Computed values

Task: estimate the r2SCAN result for the V_O–Al_Y center in cubic Y2O3 (space group Ia-3, No. 206) (charge -2, C1 symmetry, local vibrational mode: the 2nd highest of 2, mainly a stretch of O-Al) (remark: may lie within the host's longitudinal optical band).
Answer: share of the mode's kinetic energy (on an O 1.83 Å from the defect's Al, the higher in share of 2 such) 0.44, share of the mode's kinetic energy (on the defect's Al) 0.13, share of the mode's kinetic energy (on an O 1.83 Å from the defect's Al, the lower in share of 2 such) 0.11 and share of the mode's kinetic energy (on a nearby O) 0.02

Q: What does ωB97M-V/SMD//B3LYP-D4 give for the aqueous cleavage of the Si-H bond of Si(OH)-H on an edge of a ten-atom cage cut from silicon and capped with H, as on a (100) face (a cluster model of silicon) by acid hydrolysis with H3O⁺ (direct mechanism with no adduct intermediate, 3 additional explicit waters, etchant concentration 1 mol/L) (remark: this method missed its lab check; probably too high, as the hydronium must stay beside the bond)?
A: The electronic energy of the reactant complex relative to the separated reactants is -37.9 kJ/mol, the electronic energy of the transition state relative to the separated reactants (Si-O forms, Si-H breaks and H transfer) is 64.4 kJ/mol and the electronic energy of the product complex relative to the separated reactants is -79.3 kJ/mol.

Q: What does transition-state theory on HSE06-D3(BJ)//r²SCAN+rVV10 with a ωB97M-V cluster correction give for the etch step (*O)2SiF2 + H2O(g) → (*O)SiF2(OH) + *OH (H2O breaking the Si-O back bond; once the site has reacted with 1 HF) on amorphous SiO2 with 4.1 F per nm² (at the Si that starts bonded to F at 1.56, F at 1.57, O at 1.60 and O at 1.60 Å, whose 1.60 Å bond breaks, 1.45 nm² cell) (remark: r2SCAN+rVV10 missed its lab check on barriers; one patch of a glass that a learned potential made; one site of one small amorphous model; the surface is metastable, as it has a lower form)?
A: The log10 of the rate of crossing the barrier in s⁻¹ (from the gas at 1 Torr, per free site, 25 °C) is -11.1, the log10 of the rate of crossing the barrier in s⁻¹ (from the gas at 1 Torr, per free site, 250 °C) is -5.5, the log10 of the rate of crossing the barrier in s⁻¹ (from the gas at 1 Torr, per free site, 600 °C) is -2.4, the log10 of the rate constant of crossing the barrier in s⁻¹ (from the adsorbed state, 25 °C) is -6.8, the log10 of the rate constant of crossing the barrier in s⁻¹ (from the adsorbed state, 250 °C) is 1.3 and the log10 of the rate constant of crossing the barrier in s⁻¹ (from the adsorbed state, 600 °C) is 5.6.

Q: What does r²SCAN-D4//ωB97X-D3(BJ) give for the gas-phase dissociative electron attachment e⁻ + Ni(vtms)(CO)3 → Ni(vtms)(CO)2⁻ + CO (vtms: vinyltrimethylsilane) (remark: not checked against measurements; the double hybrid and the other functionals disagree)?
A: The thermochemical threshold energy at 0 K is 0.17 eV.